Calculated properties

Sn substituting for Al at the Σ3 (112)[1-10] symmetric tilt grain boundary in CsCl-type NiAl, 1.24 solute atoms per nm² by DFT-PBEsol (remark: not checked against measurements) -> segregation energy at the most favorable site relative to the corresponding bulk NiAl site, negative if segregating -0.31 eV